compound, symmetry, functional, result
Pd3Sr6P5, "Cm, #8", DFT (r2SCAN), density 4.42 g/cm³; signed distance to the hull of all other phases (positive above) 66 meV/atom; E_coh per atom 3.96 eV/atom; N(E_F) 0.29 per eV per atom
vaterite-type HoBO3, "C2/c, #15", DFT (r2SCAN), density 6.94 g/cm³; signed distance to the hull of all other phases (positive above) -74 meV/atom
CrHo2O6, "I4_1/acd, #142", DFT (r2SCAN), density 7.18 g/cm³; signed distance to the hull of all other phases (positive above) -11 meV/atom
InLi5O4, "I-42m, #121", r2SCAN+rVV10, density 3.56 g/cm³; signed distance to the hull of all other phases (positive above) 78 meV/atom; E_coh per atom 4.14 eV/atom